Simulation summary

potassium hexabromorhenate in C2/m, monoclinic; r2SCAN+rVV10; electron effective mass me* along the b direction: 0.97 m₀; effective mass of electrons along the crystallographic c axis: 1.4 m₀
Tl4Sn5S12 in P-1; r2SCAN+rVV10; effective mass of electrons at an angle of 3° to the crystallographic a axis: 0.36 m₀; electron effective mass m* along a direction tilted 3° from the reciprocal axis b*: 1.2 m₀; effective electron mass at 3° to the c direction: 1.8 m₀